According to DFT (PBEsol), Zr2TiN (zirconium titanium nitride) (P63/mmc, hexagonal) has a c33 of 253.3 GPa, a c44 of 56.61 GPa, a ν (Hill average) of 0.288, a longitudinal sound speed in the polycrystalline material of 6.133 km/s, a shear sound speed (polycrystalline) of 3.347 km/s and an elastic Debye temperature θD of 437.9 K. According to DFT (LDA), K2CuIrH6 (potassium copper iridium hydride) (P-3m1, trigonal) has a c33 of 187.3 GPa, a c44 of 3.46 GPa and a ν (Hill average) of 0.298. According to HISS, CaY2AlO (calcium yttrium aluminum oxide) (P4/mmm, tetragonal) has a c33 of 140.8 GPa, a c44 of 64.47 GPa, a ν (Hill average) of 0.201, a longitudinal sound speed in the polycrystalline material of 6.251 km/s, a shear sound speed (polycrystalline) of 3.824 km/s and an elastic Debye temperature θD of 454.0 K. According to DFT (PBEsol), intermetallic Nb5W3 (P4/mmm, tetragonal) has a c33 of 352.4 GPa, a c44 of 47.74 GPa, a ν (Hill average) of 0.370, a longitudinal sound speed in the polycrystalline material of 4.997 km/s, a shear sound speed (polycrystalline) of 2.271 km/s and an elastic Debye temperature θD of 298.1 K. At the DFT (PBEsol) level, intermetallic Sc4Cu2ZnAl (R-3m, rhombohedral) shows a c33 of 172.4 GPa, a c44 of 36.25 GPa, a ν (Hill average) of 0.305, a longitudinal sound speed in the polycrystalline material of 5.507 km/s, a shear sound speed (polycrystalline) of 2.917 km/s and an elastic Debye temperature θD of 373.1 K. According to DFT (PBEsol), intermetallic WZnAl2 (I-4m2, tetragonal) has a c33 of 308.6 GPa, a c44 of 112.7 GPa, a ν (Hill average) of 0.219, a longitudinal sound speed in the polycrystalline material of 5.912 km/s, a shear sound speed (polycrystalline) of 3.547 km/s and an elastic Debye temperature θD of 480.1 K. At the HISS level, ordered SrMg0.5Zn0.5 (P4/mmm, tetragonal) shows a c33 of 27.31 GPa, a c44 of 21.67 GPa and a ν (Hill average) of 0.234. According to rVV10, SnPt3S8 (tin platinum sulfide) (P-3m1, trigonal) has a c33 of 32.61 GPa, a c44 of 19.62 GPa, a highest zone-center phonon frequency of the computed cell of 317.4 cm⁻¹, an E_mix (ref. SnS2 and PtS2, both P-3m1) of -13.38 meV atom⁻¹ and a ν (Hill average) of 0.238. According to hybrid DFT (HSE06), CsRu2As2 (cesium ruthenium arsenide) (I4/mmm, tetragonal) has a c33 of 46.64 GPa, a c44 of 18.85 GPa, a ν (Hill average) of 0.297, a longitudinal sound speed in the polycrystalline material of 3.174 km/s, a shear sound speed (polycrystalline) of 1.705 km/s and an elastic Debye temperature θD of 195.0 K. At the DFT (PBEsol) level, SrInP (P4/nmm) shows a c33 of 92.63 GPa, a c44 of 17.67 GPa, a ν (Hill average) of 0.242, a longitudinal sound speed in the polycrystalline material of 3.961 km/s, a shear sound speed (polycrystalline) of 2.311 km/s and an elastic Debye temperature θD of 251.6 K. According to HSE06+D3(BJ), SnPtS2Te2 (P3m1) has a c33 of 34.71 GPa, a c44 of 20.37 GPa and a ν (Hill average) of 0.337. At the rVV10 level, Zr3TaTe8 (zirconium tantalum telluride) (R-3m, rhombohedral) shows a c33 of 42.64 GPa, a c44 of 5.13 GPa and a ν (Hill average) of 0.305. According to DFT (PBEsol), intermetallic Cr8Ru5 (R-3m, rhombohedral) has a c33 of 491.6 GPa, a c44 of 92.98 GPa, a ν (Hill average) of 0.330, a longitudinal sound speed in the polycrystalline material of 6.803 km/s, a shear sound speed (polycrystalline) of 3.429 km/s and an elastic Debye temperature θD of 496.6 K. At the hybrid DFT (HSE06) level, La8As5S3 (R-3m, rhombohedral) shows a c33 of 116.3 GPa, a c44 of 61.85 GPa, a ν (Hill average) of 0.244, a longitudinal sound speed in the polycrystalline material of 4.818 km/s, a shear sound speed (polycrystalline) of 2.803 km/s and an elastic Debye temperature θD of 305.3 K. According to DFT (PBEsol), ZrSnSiGeO8 (I-4m2) has a c33 of 444.6 GPa, a c44 of 85.07 GPa, a highest zone-center phonon frequency of the computed cell of 951.5 cm⁻¹, an E_mix (ref. Sn2SiGeO8 and Zr2SiGeO8, both I-4m2) of -4.035 meV atom⁻¹, a ν (Hill average) of 0.308 and a longitudinal sound speed in the polycrystalline material of 7.613 km/s. At the DFT (PBEsol) level, intermetallic Nb4W3Mo2 (P-3m1, trigonal) shows a c33 of 353.1 GPa, a c44 of 117.3 GPa, a ν (Hill average) of 0.323, a longitudinal sound speed in the polycrystalline material of 5.495 km/s, a shear sound speed (polycrystalline) of 2.809 km/s and an elastic Debye temperature θD of 369.3 K. According to DFT (PBEsol), FrCrSe2 (R-3m) has a c33 of 91.41 GPa, a c44 of 29.54 GPa, a maximum local spin moment of 3.016 μ_B, a ν (Hill average) of 0.252, a longitudinal sound speed in the polycrystalline material of 3.535 km/s and a shear sound speed (polycrystalline) of 2.035 km/s. At the DFT (PBEsol) level, intermetallic MoRh3Zn2 (P4/mmm, tetragonal) shows a c33 of 257.9 GPa, a c44 of 144.1 GPa, a ν (Hill average) of 0.307, a longitudinal sound speed in the polycrystalline material of 5.734 km/s, a shear sound speed (polycrystalline) of 3.027 km/s and an elastic Debye temperature θD of 422.7 K. At the DFT (r2SCAN) level, Zr2N (zirconium nitride) (P-3m1, trigonal) shows a c33 of 308.9 GPa, a c44 of 21.13 GPa, a ν (Hill average) of 0.371, a longitudinal sound speed in the polycrystalline material of 5.642 km/s, a shear sound speed (polycrystalline) of 2.554 km/s and an elastic Debye temperature θD of 337.2 K. At the DFT (PBEsol) level, Sr3ScCrO6 (strontium scandium chromium oxide) (R-3c, rhombohedral) (remark: not the ground state) shows a c33 of 305.3 GPa, a c44 of 65.38 GPa, a maximum local spin moment of 2.368 μ_B and a ν (Hill average) of 0.251. At the DFT (PBEsol) level, CaCuO2 (P4/mmm) shows a c33 of 190.0 GPa, a c44 of 38.90 GPa, a ν (Hill average) of 0.276, a longitudinal sound speed in the polycrystalline material of 6.844 km/s, a shear sound speed (polycrystalline) of 3.810 km/s and an elastic Debye temperature θD of 559.1 K. At the DFT (r2SCAN) level, CdIn2SiAs4 (I-42m, tetragonal) shows a c33 of 85.11 GPa, a c44 of 42.78 GPa, a ν (Hill average) of 0.285, a longitudinal sound speed in the polycrystalline material of 4.440 km/s, a shear sound speed (polycrystalline) of 2.436 km/s and an elastic Debye temperature θD of 272.3 K. At the DFT (PBEsol) level, Ga4AlSb5 (I-4m2) shows a c33 of 80.96 GPa, a c44 of 38.80 GPa, a ν (Hill average) of 0.253, an empirically predicted hardness HV of 4.667 GPa, a longitudinal sound speed in the polycrystalline material of 4.197 km/s and a shear sound speed (polycrystalline) of 2.415 km/s. According to DFT (PBEsol), Hf3GaN2 (hafnium gallium nitride) (P63/mmc, hexagonal) has a c33 of 313.5 GPa, a c44 of 139.2 GPa and a ν (Hill average) of 0.236.